Compound & Symmetry & Case & Theory & Remark & Result \\
\hline
tetragonal ordered Rb$_{0.5}$Li$_{0.5}$Au & No. 123 & under 2 GPa pressure & PBEsol & doubtful & average band velocity magnitude at E$_{F}$ 6.035 10⁵ m/s \\
TaVCo4 & F-43m & -3.6% uniaxial strain along [001] & LDA & doubtful & magnetic moment 0.0 Bohr magnetons per atom \\
tetragonal CdO$_{2}$Sn & No. 99 & - & rev-vdW-DF2 & - & E$_{form}$ -1.1 eV per atom \\
cubic Al$_{6}$Mg$_{4}$O$_{12}$S & No. 217 & - & PBE & - & average volume per atom 14 Å³/atom \\
K4SbTaO6 & P3 & - & PBE & without LO-TO splitting & ω$_{max}$(Γ) 770 1/cm \\
cubic antiperovskite Ca$_{3}$OSn & - & uniaxial strain ∥ [001]: +2.25%, transverse dimensions constant & PBE & - & strain-induced change in total energy 3.240 meV atom⁻¹; axial stress under uniaxial loading (tensile positive) 2.171 GPa \\
tetragonal CrLa$_{2}$O$_{6}$ & No. 121 & (001) in-plane biaxial strain of -1.5%, no out-of-plane cell relaxation & PBE & - & average nearest-neighbour interatomic distance 1.987 Å; shortest La nearest-neighbour distance 2.410 Å; distance from La to its farthest first-shell neighbor 2.433 Å \\
tetragonal MnTe$_{2}$Zn & No. 115 & (001) in-plane biaxial strain of +1.5%, no out-of-plane cell relaxation & PBEsol & - & magnetic moment 0.0 Bohr magnetons per atom \\
SnPbGe2 & P-4m2 & -1% uniaxial strain along [001] & PBE & - & computed electronic band gap 0.0 eV \\
Pt5PdGe2Si & Amm2 & -1.5% uniaxial strain along [010] & PET-OMat-S (machine-learned potential) & - & strain-induced change in total energy 1.015 meV atom⁻¹; axial stress under uniaxial loading (tensile positive) -1.523 GPa \\
tetragonal FePb$_{2}$ & No. 136 & - & PBEsol & - & E$_{form}$ 0.4 eV per atom \\
rhombohedral Fe$_{6}$Se$_{5}$Te & No. 146 & under 8 GPa pressure & RPBE & - & largest single-site spin moment (m$_{max}$) 2.490 μB \\